compound, symmetry, case, method, remark, result
Ruddlesden-Popper O₄Sr₂Ti, -, P = 8 GPa, WC, doubtful, average electron effective mass 0.55 m_e
Ag₂GaTb, No. 225, -, DFT (PBE), -, total magnetic moment per atom 1.52 μB/atom